terbium iron cobalt silicide (Tb2FeCoSi2) (Pmn2_1) | r2SCAN (remark: 4f moments left out) | net magnetization 0.00 μ_B/atom
scandium molybdenum nitride (ScMo2N3) (P3_1) | r2SCAN | net magnetization 0.00 μ_B/atom
magnesium ruthenium oxide (Mg3RuO5) (Pmma) | r2SCAN (remark: the magnetic order is undecided) | net magnetization 0.00 μ_B/atom
molybdenum sulfide (MoS2) (I-42d) | r²SCAN+D4 | net magnetization 0.00 μ_B/atom